DFT results

When N on O's site next to Ta on Hf's site in HfZrO4 in Pc (polar orthorhombic phase, Hf and Zr in alternate (001) planes, charge -1, spin 1/2, on the O site with 2 Hf and 2 Zr at a mean 2.19 Å, about C1 symmetry, nucleus: Ta with 1 N at 2.03 Å and 6 O at 2.06 to 2.35 Å, part of the defect and with the most spin) is calculated with HSE06 (remark: transition-metal guests' couplings missed their lab check; much of the isotropic part may be the PAW potential's error; the PAW potential made test molecules' isotropic parts too large; the orbital term is left out, and may be large; the isotropic part lacks core polarization; in a test radical the isotropic part was over 25% off the all-electron value), the smallest-magnitude principal value of the ¹⁸¹Ta hyperfine coupling tensor is -324 MHz, the principal ¹⁸¹Ta HFCC (second largest in magnitude) is -396 MHz and the largest-magnitude principal value of A(¹⁸¹Ta) is -541 MHz.